Simulation summary

Calculations on an In atom (bonded to 6 O; 3.76 Å from the defect) at an O vacancy holding two H (charge 0; as two H on metals; the missing O was bonded to 2 In, 1 Ga and 1 Zn; nearest metals In at 2.0 Å, In at 2.2 Å, Ga at 2.3 Å, Zn at 2.8 Å and Ga at 3.3 Å) in amorphous indium gallium zinc oxide with an atomic ratio of In:Ga:Zn = 3:1:2 with DFT-r2SCAN (remark: such values missed their lab check, which had only other elements; a learned potential made the glass; includes a lasting rearrangement of the glass) yield a nuclear quadrupole interaction constant C_Q(¹¹⁵In) of -301 MHz and an EFG tensor asymmetry of 0.71.
Calculations on the band of the Si-O stretch of OH bonded to Hf and Si (one mode per cell) at the reacting site before the step O-H* + (O)2HfCl2* → (O)3HfCl* + HCl (earlier: HfCl4 binds at O-H and loses Cl as HCl, then the grafted group loses Cl as HCl to another O-H) on OH-terminated amorphous SiO2 (4.1 OH nm⁻²) (cell area 1.5 nm²) with DFT-PBEsol (remark: one small patch, and a learned potential made the glass) yield a ⟨d⟩ of the stretching bonds of 1.689 Å.
Calculations on the transition state (TS) of Pt(CH3)2(CO)2 + SiH3N(CH3)2 → Pt(N(CH3)2)(CH3)(CO)2 + SiH3CH3, a gas-phase ligand exchange (singlet reaction channel) with ωB97X-D3(BJ) yield a d(Si–C) of the forming bond of 2.25 Å and a Mayer bond order (MBO) of the Si–C bond being formed of 0.60.
Calculations on perovskite-phase BaTiO3 with La occupying 6 of the Ba sites and Al occupying 6 of the Ti sites in 8 formula units (one quasi-random cell, stress-free, space group Ama2, pseudocubic axes a ≤ b ≤ c, single domain at 0 K and fixed strain) with DFT (LDA) (remark: the same calculation in r2SCAN+rVV10 missed its lab check) yield a Tr(ε_static)/3 of 32.9, a zero-frequency relative permittivity along a of 37.7, a static permittivity in the b direction of 30.5 and a static permittivity εc of 30.5.
Calculations on a Si atom (in Cl2Si; bonded to 2 Cl, and to 2 O of the surface) of reacted SiCl4 (split into Cl2Si (on O) and 2 × Cl (on Ga)) on bare (010) face of beta-Ga2O3 (surface coverage 0.73 nm⁻²) with r2SCAN+rVV10 (remark: the surface is metastable, as it has a lower form; other products may be lower) yield a shortest Si–Cl bond of 2.03 Å, a d_max(Si–Cl) of 2.06 Å, a minimum adsorbate–substrate bond length d(Si–O) of 1.59 Å, a d_max(Si–O_surf) of 1.67 Å and a vertical distance above the highest heavy atom of the adsorbate-free surface of 1.4 Å.
Calculations on a Cl atom (bonded to Si, and to Zr of the surface; one of 3 alike) of intact adsorbed Si2Cl6 on bare monoclinic ZrO2(-111) (coverage 0.75 per nm²) with r2SCAN on r2SCAN+rVV10 geometries (remark: at best metastable, as a reacted form is lower) yield a Bader effective charge of chlorine in the ground state of -0.71 e, a Q_Bader of Cl (final state, incl. core-hole charge) of -0.01 e, a number of electrons gained by the adsorbate on core-hole formation from Bader analysis, which overestimates the charge transfer of 0.18 and a CLS_max − CLS_min for Cl 2p3/2 over like atoms (initial state) of 0.36 eV.
Calculations on an O atom (bonded to 3 Ga at 1.86 to 1.90 Å) (the highest in coupling of 3 such) in Ga-Zn-O in the amorphous phase (Ga:Zn at. ratio 5:1) (quenched sample no. 7, free of defects) with r2SCAN with semicore states (remark: such values missed their lab check; a learned potential made the glass) yield a ¹⁷O quadrupole coupling constant (C_Q) of 6.28 MHz.
With DFT-r2SCAN, we obtain for a Ga atom (neighbours O at 1.83, 1.83, 1.90 and 1.92 Å; nearest metal In at 3.22 Å; 2.23 Å from the defect) at interstitial H (charge +1; as a hydroxyl; nearest metals Ga at 2.2 Å, Ga at 2.5 Å, In at 2.7 Å, In at 2.8 Å and Ga at 2.8 Å) in In-Ga-O in the amorphous phase (In:Ga at. ratio 2:1) (remark: such values missed their lab check; a learned potential made the glass) a quadrupole interaction constant C_Q of the ⁷¹Ga nucleus of -16.2 MHz and an EFG tensor asymmetry of 0.76.
Calculations on aqueous HF2⁻ cleavage of the Si-As bond of the SiF3-AsH2 cluster, a model of arsenic-doped silicon (3 additional explicit water molecules, 1 M etchant, associative mechanism) with LC-ωPBE-D3(BJ)/SMD//B3LYP-D4 (remark: this method missed its lab check; no saddle was found, so a constrained structure stands in for it) yield a Gibbs free energy of the first transition state (Si-F bond formation) relative to the separated reactants at 25 °C of 34.2 kJ/mol.
Calculations on rock salt AlN with Zn on 16.7% of the cation sites and Ge on 16.7% of the cation sites (stress-free, one quasi-random Al32Zn8Ge8N48 cell) with r2SCAN+rVV10 yield an effective coordination number of Al of 5.9, an average bond distance of Al to its bonded neighbors of 2.036 Å, an effective coordination number of Ge of 5.9, an average bond distance of Ge to its bonded neighbors of 2.012 Å, an effective coordination number of Zn of 5.9 and an average bond distance of Zn to its bonded neighbors of 2.131 Å.
With rev-vdW-DF2, we obtain for an antiparallel bilayer of WSi2N4 on MoSi2N4 sliding from AbBcBbA BaAcAaB to AbBcBbA CbBaBbC stacking (stacking order: bottom → top, anions: uppercase, in-plane lattices: strained to match) (remark: not checked against measurements; this method probably binds layers somewhat too strongly) an interlayer binding energy (in AbBcBbA BaAcAaB stacking) of 25.64 meV/Å², a sliding barrier (out of AbBcBbA BaAcAaB stacking) of 39.12 meV per unit cell, a sliding barrier per area (out of AbBcBbA BaAcAaB stacking) of 5.348 meV/Å² and a sliding barrier (out of AbBcBbA CbBaBbC stacking) of 0.55 meV per unit cell.
With RPBE + harmonic transition-state theory on rescaled r2SCAN geometries and vibrations, we obtain for I migration by the interstitial mechanism in TiSi (Pnma) (at rest I takes a site of Si and pushes that atom out, in the fastest direction, along [100]) (remark: not checked against measurements; the lowest interstitial has a host atom off its site, which may take a high barrier to reach; in the undisturbed crystal it would dissolve less, bind to vacancies much more strongly and perhaps move faster; the small cell strains the interstitial, raising its energy; the small cell strains the saddle, raising its energy; one saddle of the network is mostly a move of host atoms, with an assumed prefactor; most of the impurity would be trapped at vacancies, so a measured diffusivity would be lower) a log₁₀[D(100 °C)/(m² s⁻¹)] of -31.5, a log₁₀[D(400 °C)/(m² s⁻¹)] of -20.4, a log₁₀[D(800 °C)/(m² s⁻¹)] of -15.3, an apparent activation energy of the diffusion coefficient at 400 °C of 1.84 eV and a log₁₀[D₀/(m² s⁻¹)] at 400 °C of -6.6.
Calculations on boron at an interstitial site (B_i) in Al8SbAs7 (F-43m, #216) (atomically ordered alloy) with DFT-HSE06 (remark: this charge state isn't settled) yield a nearest-neighbour B–Al distance, charge state +3 of 2.15 Å, a nearest-neighbour B–Al distance, charge state +1 of 2.07 Å and a nearest-neighbour B–Al distance, charge state -1 of 2.07 Å.
Calculations on the conversion of adsorbed CH3OH to adsorbed CH2OH plus adsorbed hydrogen on Ru(0001) covered beforehand by 1.3 DMPD per nm² (1.59 nm² cell, dmpd: 2,4-dimethylpentadienyl) with rev-vdW-DF2 (remark: this method missed its lab check on clean surfaces' barriers) yield a forward activation barrier from the adsorbed reactant of 0.68 eV and a reverse activation energy relative to the separately adsorbed products of 0.89 eV.
With DFT-r2SCAN, we obtain for a Zn atom (bonded to 3 O; to 4 O without the defect; 1.61 Å from the defect) at an O vacancy (charge 0; the missing O was bonded to 1 Ga and 3 Zn; nearest metals Zn at 1.5 Å, Zn at 1.6 Å, Zn at 1.9 Å, Ga at 1.9 Å and Zn at 3.7 Å) in Ga-Zn-O in the amorphous phase (Ga:Zn at. ratio 1:1) (remark: such values missed their lab check; a learned potential made the glass) a ⁶⁷Zn quadrupole coupling C_Q (eQV_zz/h) of -16.7 MHz and an EFG tensor asymmetry of 0.35.
With PBEsol ΔSCF on r2SCAN+rVV10 geometries, we obtain for a surface Co atom (bonded to 9 Co, and to C and O of the adsorbate; 0.1 Å above the adsorbate-free surface's top heavy atom) beside intact adsorbed acetone on adsorbate-free Co (0001) facet (surface coverage 1.19 nm⁻²) (remark: about the mean of a spin-split line) a ΔEB(Co 2p3/2) relative to the substrate line of -0.04 eV.